Calculated properties

According to PBEsol+DMFT, a neutral Ge vacancy (site 4 of 8) in Y4FeGe8 (space group Pmm2) (26-atom cell) has a largest screened d-shell local moment in the paramagnetic phase of 1.167 Bohr magnetons and a max. instantaneous d moment of 2.058 Bohr magnetons.

At the HISS+SOC level, Tl4InBr5(110) surface (space group I4/m) (t_film = 22.0 Å) shows a calculated minimum direct energy gap of 2.674 eV.

According to HSE06, Ta2Nb2Ru (space group I4/mmm) has a density of electronic states g(E) within roughly 0.2 eV on either side of the Fermi level of 0.467 states/eV per atom.

At the rev-vdW-DF2 level, I substituting for S in Al4TeSe2S (space group P3m1) (1 in 4) shows a calculated E_gap (HOMO-LUMO) of 0.000 eV.

According to SOGGA, an yttrium dopant on a lanthanum site (20-fold site) in LaPt2Ni (space group C2/m) (site fraction 1/9) has a density of electronic states g(E) within roughly 0.4 eV on either side of the Fermi level of 0.777 states/eV per atom, a spin polarization ratio near the Fermi energy of -5.34 %, a net spin magnetisation per cell of 1.938 Bohr magnetons and a maximum spin magnetic moment on a single atom of 0.206 Bohr magnetons.

At the HISS level, BaPd2Au(11-20) surface (space group R-3m) (t_film = 11.6 Å) (remark: doubtful: it includes the strain energy of another functional's geometry) shows a γ_surf of 0.8 J/m^2.

According to HISS, HfAuN(11-20) surface (space group R-3m) (t_film = 10.5 Å) has a calculated energy band gap of 0.8 eV.

According to PBEsol, a lithium dopant on a niobium site in wolframite-type ScNbO4 (site fraction 1/4) has a net spin magnetisation per cell of 4 Bohr magnetons and a maximum spin magnetic moment on a single atom of 0.623 Bohr magnetons.

According to PBEsol, a neutral O vacancy (site 5 of 6) in Ti3VO6 (space group Pm) (30-atom cell) has an average outward breathing displacement of the defect's nearest neighbours of 0.054 Å and a largest displacement of a host atom of 0.176 Å.

At the MS-B86bl level, a neutral Pt vacancy (next to 4 Ga and 8 Pt) in NbPt6Ga (space group P4/mmm) (32-atom cell, from the pure elements) (remark: doubtful: it includes the strain energy of another functional's geometry) shows a defect formation enthalpy ΔHf of 1.4 eV.

According to MS-B86bl, HfZrTi2Te8 (space group C2/m) (remark: doubtful) has a density of electronic states g(E) within roughly 0.4 eV on either side of the Fermi level of 0.367 states/eV per atom.

At the vdW-DF3-opt2 level, Mg2ZrAgAuGa2 (space group P2/m) (remark: doubtful: it includes the strain energy of another functional's geometry) shows an alloy formation enthalpy from the R-3m parent compounds Mg2ZrAu2Ga2 and Mg2ZrAg2Ga2 of 1.609 meV/atom.